Computed values

YGa2N3 (P-3m1), cell parameters taken from YSc2N3 by DFT-PBE (remark: doubtful) -> effective mass of electrons 0.10 m₀
Mg2SnSiN4 (I-4), +1.5% biaxial strain in the (100) plane by DFT (LDA) -> effective mass of electrons 0.27 m₀
hafnium disulfide, atomically thin sheet by DFT (r2SCAN) -> effective mass of electrons 0.46 m₀
LiNbO3-type magnesium titanate (R3c) by DFT-PBE (remark: doubtful) -> effective mass of electrons 1.92 m₀
GaAl3N4 (P-43m), biaxially strained by +1.6% in the (001) plane by DFT (r2SCAN) -> effective mass of electrons 0.45 m₀
InGaO3 (R32), +0.5% biaxial strain in the (0001) plane by DFT-PBEsol -> effective mass of electrons 0.17 m₀
Pb2CaI6 (P3m1), biaxially strained by +0.75% in the (0001) plane by DFT (LDA) -> effective mass of electrons 0.31 m₀
WMoO6 (Pm), biaxially strained by +3.6% in the (001) plane by optB88-vdW (remark: doubtful) -> effective mass of electrons 1.33 m₀
Y3CdAlS7 (P63), -0.75% biaxial strain in the (0001) plane by DFT-PBEsol -> effective mass of electrons 0.55 m₀
Sc2InAlO6 (P-6m2) by DFT-PBEsol -> effective mass of electrons 0.55 m₀
CsAlSiO4 (Pnc2) by DFT-PBEsol -> effective mass of electrons 0.44 m₀
Sr3ZrHfTiO9 (Amm2), biaxially strained by -0.75% in the (100) plane by DFT (r2SCAN) -> effective mass of electrons 0.78 m₀
LuTa3O9 (P21/m), -1.5% biaxial strain in the (100) plane by DFT (r2SCAN) (remark: doubtful) -> effective mass of electrons 1.18 m₀
Ba2YInSe5 (Cmc2_1) by DFT (LDA) -> effective mass of electrons 0.20 m₀
InSbOF5 (C2/m), under +6.75% shear between [001] and [010] by DFT-PBEsol -> effective mass of electrons 0.39 m₀
Cd2Sn6SSe5Te2 (Pm), on the lattice of Sn6Ge2SSe5Te2 by DFT (r2SCAN) -> effective mass of electrons 0.34 m₀
W2S3Se, atomically thin sheet, ε_biax = +1% in plane by PW91 -> effective mass of electrons 0.31 m₀
MgZr2O5 (Cmcm), biaxially strained by +1.5% in the (001) plane by DFT-PBEsol -> effective mass of electrons 1.68 m₀
Cs2Nb2I3Br3 (Amm2) by DFT (LDA) -> effective mass of electrons 1.52 m₀
silver bromide (Fm-3m), cell parameters taken from AgCl by DFT-PBEsol -> effective mass of electrons 0.18 m₀ [lab value: unstrained AgBr (Fm-3m): electron mass 0.289 m_e (polaron mass, low temperature, cyclotron resonance)]
Cd4Zn2SSe5 (P3m1), (0001) plane strained biaxially by -1.5%, remaining dimensions unchanged by LAK -> effective mass of electrons 0.14 m₀
Mg2Zn2S3Se (P3m1), biaxially strained by +2.4% in the (10-10) plane by DFT-PBEsol -> effective mass of electrons 0.18 m₀
LaYO3 (P-3m1), -0.8% biaxial strain in the (0001) plane by DFT (LDA) -> effective mass of electrons 1.07 m₀
Cs4As3Cl3 (Cm) by DFT (LDA) -> effective mass of electrons 2.01 m₀
Na2CoSnO4 (C2/m), biaxially strained by -1% in the (001) plane by r2SCAN+rVV10 -> effective mass of electrons 0.59 m₀
CdGa2GeN4 (I-4), biaxially strained by -0.75% in the (001) plane by DFT-PBEsol -> effective mass of electrons 0.13 m₀
LaYScBiO6 (Pm) by DFT (LDA) -> effective mass of electrons 0.99 m₀
Zr3HfO8 (P-4m2), +2% biaxial strain in the (001) plane by DFT-PBE -> effective mass of electrons 0.80 m₀
Mg4ZnO5 (I4/m) by DFT (LDA) -> effective mass of electrons 0.33 m₀
InGaAlN3 (Cm), biaxially strained by +1.2% in the (010) plane by revPBE -> effective mass of electrons 0.15 m₀
MgScGaO4 (R3m), +3% uniaxial strain parallel to [0001] by TPSS -> effective mass of electrons 0.39 m₀
In3Ga2Al3P8 (Cm) by DFT (r2SCAN) (remark: doubtful) -> effective mass of electrons 0.37 m₀